Calculated properties

compound & space group & theory & result \\
\hline
Sc3As2 & Pnma & DFT (r2SCAN) & compression modulus 91 GPa \\
W2Y5C7 & Cmmm & DFT (r2SCAN) & ⟨q_Bader⟩(Y) 1.72 e; ⟨q_Bader⟩(W) 0.88 e; ⟨q_Bader⟩(C) -1.48 e \\